r²SCAN+D3(BJ) run on monoclinic ordered Hg0.5Zn0.5S0.5Te0.5 (P2), Sb_Te center (next to 1 Hg and 3 Zn), substitution level 1/6 finished: computed widest gap in the density of states around E_F = 0.789 eV, computed energy of the lowest unoccupied state relative to the highest occupied state = 0.000 eV
SOGGA run on (100) tetragonal Ag2GaSiSr surface (I4mm), 4.4 Å thick finished: work function Φ = 3.48 eV
r²SCAN run on Cd4Zn4Se7Te (P3m1), In substituting for Cd (site 3 of 4), 1 in 12 finished: a = 4.185 Å, unit-cell parameter c = 28.07 Å, ⟨d⟩ from the doped site to its 4 NNs = 2.778 Å, change in average atomic volume = 0.704 %
HISS run on CuTiGe (Pnma) finished: average DOS within approximately ±0.4 eV of the Fermi level = 0.396 states/eV per atom
PBEsol+DMFT run on L12 Fe3Pt, Zn_Pt center, doped with 11.1% zinc finished: largest paramagnetic-state d-shell local moment at long times = 1.933 μB, largest instantaneous d-shell magnetic moment = 2.469 μB
HSE12 run on Ta4Nb4Mo (I4/mmm), (110) surface, 13.8 Å film finished: average DOS within approximately ±0.2 eV of the Fermi level = 0.935 states/eV per atom
LDA run on hexagonal MoAs (molybdenum monoarsenide) (P-6m2), (11-20) face, 5.0 Å thick finished: average DOS within approximately ±0.2 eV of the Fermi level = 0.511 states/eV per atom
r²SCAN run on Hf3TiC4 (C2/m), Mg substituting for Ti, 1 in 6 finished: average DOS within approximately ±0.4 eV of the Fermi level = 0.208 states/eV per atom
HSE06 run on (11-20) trigonal BGaN2 surface (P3m1), 4.3 Å thick finished: ionization energy = 5.88 eV
HSE06+D3(BJ) run on orthorhombic ClErS (Pmmn), atomically thin sheet, 1 monolayer finished: maximum atom-resolved spin moment = 2.960 μB
BEEF-vdW run on Ga3AlP2Sb2 (R3m), (11-20) surface, 8.2 Å film finished: conduction band minimum below the vacuum level = 4.14 eV
sX-LDA run on ordered Cs0.6Rb0.4I, (100) thin film, slab thickness ca. 8 Å, Miller indices {211} in the underlying cubic lattice, Na substitution at the outermost Cs positions finished: computed electronic band gap = 4.17 eV
r²SCAN+SOC run on (010) monoclinic AuInPd4 surface (C2/m), 5.9 Å thick (remark: doubtful: it includes the strain energy of another functional's geometry) finished: surface formation energy = 1.58 J m⁻²
rev-vdW-DF2 run on HfZr2Pt2Se10 (C2/m) (remark: doubtful: the gap is so narrow that the bands may be crossed or inverted) finished: computed electronic band gap = 0.09 eV
r²SCAN run on tetragonal BaGa2Ni2 (I4/mmm), neutral v_Ni center, supercell size: 25 atoms, reference: pure elements finished: E_form = -0.01 eV
r²SCAN run on tetragonal ordered YAs0.2Sb0.8 (I4/mmm) finished: volume = 28.9 Å3/atom